| crystal | symmetry | method | net magnetization [μB/atom] |
|---|---|---|---|
| CaSiP2 | I-42d | r2SCAN | 0.00 |